At the r2SCAN+rVV10 level, the (102) surface plane of AlGaZnS4 in I-4 shows a surface energy γ of 0.85 J m⁻². At the HSE06 level, InSbS4 in P2/m shows a calculated E_gap of 0.99 eV. According to HSE06, Zn7MgO8 in P3m1 has a ρ of 5.31 g/cc and an E_hull (compound itself excluded from the hull) of 9 meV/atom. According to r²SCAN, AlLi5Si2O8 in P2_1 has a formation energy from the elements of -2.78 eV/atom. At the r2SCAN+rVV10 level, the (11-21) surface plane of Hf2O in P-31m shows a work function Φ of 3.74 eV. According to r²SCAN, rock-salt ZrN in Fm-3m has a ρ of 7.25 g/cc, an E_hull (compound itself excluded from the hull) of 15 meV/atom, an atomisation energy per atom of 7.17 eV/atom and a total density of states (TDOS) at EF of 0.33 per eV per atom. In the lab, it shows a density of 7.35 g/cm³ (cubic, theoretical density) and a cohesive energy of 335 kcal/mol. At the HSE06 level, V(O)× in SnTl2O3 in Pnma (μ_O at the O-rich limit) shows an E_f of 3.10 eV. According to r2SCAN+rVV10, pyroxene-type GaBiO3 has a cell volume per atom of 13.7 A^3/atom. At the r2SCAN, against HSE06's band edges level, I(i) in In4ZnP4S in R3m shows a donor energy level below the bottom of the conduction band of 0.61 eV, an acceptor ionisation energy (EA − EV) of 0.73 eV and a depth of the deepest CTL from the closest band edge of 0.61 eV. At the r2SCAN+U level, a neutral O vacancy in Li4Mn3Ti5O16 in P21 (O-rich) shows an E_f of 3.29 eV. At the HSE06 level, Sr2MnSbO6 in I4/m shows a formation energy from the elements of -2.28 eV/atom. According to RPBE, the (001) surface plane of ZrHf2C2 in C2/m (slab: large) has a RPBE adsorption energy of CO of -2.686 eV. According to the study of adsorption in HSE06 (starting from r2SCAN's structures), the (10-11) surface of NiAs-type RhBi in P63/mmc has a HSE06 adsorption energy of H of -0.21 eV, an adsorption energy E_ads of CO calculated with the HSE06 hybrid functional of -1.542 eV and a difference in adsorption energy (H minus CO) at the HSE06 level of 1.33 eV. According to r2SCAN+rVV10, ZnHgSeS in R3m has a net spin moment of 0.00 Bohr magnetons per atom. At the DD-RSH-CAM with spin-orbit coupling level, SnZn2S4 in I-42m shows a calculated E_gap of 3.38 eV. According to BEEF-vdW, on RPBE's structures, the (11-21) surface of Sr2Au3In6 in P-62m has a ΔE_ads of H* (DFT, BEEF-vdW) of 0.30 eV, a ΔE_ads of O* (DFT, BEEF-vdW) of -0.79 eV and a ΔE_H* − ΔE_O* from BEEF-vdW of 1.09 eV. According to the study of doping limits (r2SCAN+rVV10, against HSE06's band edges), potassium tetraselenoantimonate (K3SbSe4) in R3c has an n-type doping limit below the conduction band minimum of 0.12 eV. According to DD-r2SCANH with spin-orbit coupling, magnesium hafnate (MgHfO3) in R3c has a calculated E_gap of 8.16 eV. At the r²SCAN level, RbBaMn4As4 in P4/mmm shows a cell volume per atom of 24.1 A^3/atom. At the r²SCAN level, AlPdO2 in R-3m shows a cell volume per atom of 10.4 A^3/atom. At the r2SCAN0 level, Zr15CrO32 in P1 shows a formation energy from the elements of -3.68 eV/atom. According to r²SCAN, roquesite (copper indium disulfide) (non-spin-polarized) has a calculated E_gap of 0.36 eV. Experimentally, CuInS2 (chalcopyrite, I-42d) has a band gap of 1.54 eV. At the r²SCAN level, the (10-13) surface of LaScCu4 in P6/mmm shows a surface energy γ of 1.28 J m⁻². According to r2SCAN, averaged at 300 K, over all directions, barium orthothiosilicate (Ba2SiS4) in Pnma has an average effective mass of holes of 1.48 mₑ.